According to PBEsol on r2SCAN+rVV10 geometries, an unsupported 8-cation-layer Hf0.5Zr0.5O2 (111) slab cleaved from the monoclinic P21/c phase (Hf/Zr in alternate layers, double-sided adsorption, 4 H2O per side, cell area 49 Å²) (remark: not checked against measurements) has an E_form from bulk monoclinic P21/c and free molecular H2O at 0 K of -45.1 meV per cation.

At the LDA on r2SCAN+rVV10 geometries level, a free-standing (101) film of 2 cation layers cut from tetragonal (P42/nmc) HfO2 (indexed on a 3.6 × 3.6 × 5.2 Å cell, with 4 H2O taken up on each face per 45 Å² cell) (remark: not checked against measurements; it may have no barrier to the lower form; only metastable) shows an E_form from bulk monoclinic P21/c and free molecular H2O at 0 K of -362.3 meV per cation.

At the HSE06 on r2SCAN+rVV10 geometries level, an unsupported 6-cation-layer ZrO2 (001) slab cleaved from the monoclinic P21/c phase (H2O coverage of 1 per 27 Å² on each side) (remark: not checked against measurements) shows an E_form from bulk monoclinic P21/c and free molecular H2O at 0 K of 112.5 meV per cation.